Simulation summary

## Hf8CoPd9Sn8 (F-43m)
DFT (r2SCAN) results
mass per unit volume: 10.86 g/cm3
energy relative to competing phases: 60 meV/atom
atomisation energy per atom: 5.24 eV per atom
D(E_F): 0.12 per eV per atom

## tetragonal Bi2SrRaFr2 (P-4m2)
r²SCAN+rVV10 results
mass per unit volume: 6.05 g/cm3

## triclinic AgLaSb2O5 (P-1)
r²SCAN+rVV10 results
mass per unit volume: 6.66 g/cm3
energy relative to competing phases: 88 meV/atom
atomisation energy per atom: 4.98 eV per atom
D(E_F): 0.04 per eV per atom

## monoclinic Ga2MgO2 (C2/m)
DFT (r2SCAN) results
mass per unit volume: 4.08 g/cm3
energy relative to competing phases: 348 meV/atom
atomisation energy per atom: 4.18 eV per atom
D(E_F): 0.12 per eV per atom

## rhombohedral CoGe7 (R-3m)
DFT (r2SCAN) results
mass per unit volume: 5.80 g/cm3
energy relative to competing phases: 90 meV/atom
atomisation energy per atom: 3.92 eV per atom
D(E_F): 0.32 per eV per atom

## tetragonal Zr2Sr3O7 (I4/mmm)
DFT (r2SCAN) results
mass per unit volume: 5.16 g/cm3
energy relative to competing phases: 37 meV/atom
atomisation energy per atom: 6.51 eV per atom

## orthorhombic Co2Zr6C5N (Pmmm)
DFT-PBEsol results
mass per unit volume: 6.96 g/cm3
energy relative to competing phases: 64 meV/atom
D(E_F): 0.36 per eV per atom

## orthorhombic MnThSiTe (Pmmn)
r²SCAN+rVV10 results
mass per unit volume: 7.19 g/cm3
atomisation energy per atom: 4.95 eV per atom
D(E_F): 0.111 per eV per atom

## orthorhombic SnZnAg2S3 (Ama2)
r²SCAN+rVV10 results
mass per unit volume: 5.60 g/cm3
energy relative to competing phases: 47 meV/atom
atomisation energy per atom: 3.41 eV per atom

## Sb2Te3 (R-3m)
vdW-DF3-opt2 results
mass per unit volume: 6.33 g/cm3
energy relative to competing phases: -26 meV/atom
D(E_F): 0.00 per eV per atom
lab value: Sb2Te3 (trigonal, R-3m): density = 6.505 g/cm³

## rhombohedral YRb2SbS4 (R-3m)
vdW-DF3-opt2 results
mass per unit volume: 3.93 g/cm3
energy relative to competing phases: 18 meV/atom

## orthorhombic NaTlRhMo2O15P3 (Pmmn)
r²SCAN+U results
mass per unit volume: 4.66 g/cm3

## monoclinic ScFe2SbS5 (P21/m)
r²SCAN+rVV10 results
mass per unit volume: 3.97 g/cm3
energy relative to competing phases: 214 meV/atom
atomisation energy per atom: 4.33 eV per atom
D(E_F): 0.47 per eV per atom

## trigonal NbSr (P-3m1)
DFT (r2SCAN) results
mass per unit volume: 3.79 g/cm3
energy relative to competing phases: 245 meV/atom
atomisation energy per atom: 3.87 eV per atom
D(E_F): 1.07 per eV per atom

## triclinic ScAuO (P-1)
DFT (r2SCAN) results
mass per unit volume: 9.68 g/cm3
energy relative to competing phases: 103 meV/atom
atomisation energy per atom: 5.78 eV per atom
D(E_F): 0.18 per eV per atom

## tetragonal SrRuO5 (P4/mcc)
DFT (r2SCAN) results
mass per unit volume: 5.27 g/cm3
energy relative to competing phases: 124 meV/atom
atomisation energy per atom: 4.62 eV per atom

## tetragonal Sn2MgAs2 (I41/amd)
r²SCAN+rVV10 results
mass per unit volume: 4.71 g/cm3
energy relative to competing phases: 61 meV/atom
atomisation energy per atom: 3.23 eV per atom
D(E_F): 0.16 per eV per atom

## monoclinic Ti2PtTe4 (C2/m)
r²SCAN+rVV10 results
mass per unit volume: 7.99 g/cm3
energy relative to competing phases: 133 meV/atom
atomisation energy per atom: 4.38 eV per atom
D(E_F): 0.43 per eV per atom

## trigonal Pd4Nb3C3 (P-3)
DFT (r2SCAN) results
mass per unit volume: 9.37 g/cm3
energy relative to competing phases: 206 meV/atom
atomisation energy per atom: 6.10 eV per atom
D(E_F): 0.53 per eV per atom

## MnTa2O6 (P42/mnm)
r²SCAN+U results
mass per unit volume: 8.00 g/cm3
energy relative to competing phases: 10 meV/atom
lab value: MnTa2O6 (columbite, Pbcn): density = 8.02 g/cm³ (X-ray density)

## tetragonal Ba2AsO4F (P4/nmm)
DFT (r2SCAN) results
mass per unit volume: 4.28 g/cm3
energy relative to competing phases: 182 meV/atom
atomisation energy per atom: 5.05 eV per atom

## TaCoB (P-62m), no spin
DFT (r2SCAN) results
mass per unit volume: 12.91 g/cm3
atomisation energy per atom: 6.85 eV per atom
D(E_F): 0.88 per eV per atom

## triclinic Mg2V2P2O9HF (P-1)
r²SCAN+U results
mass per unit volume: 3.09 g/cm3

## AlNbMoO7 (Pnma)
r²SCAN+rVV10 results
mass per unit volume: 3.80 g/cm3
energy relative to competing phases: 74 meV/atom
atomisation energy per atom: 6.29 eV per atom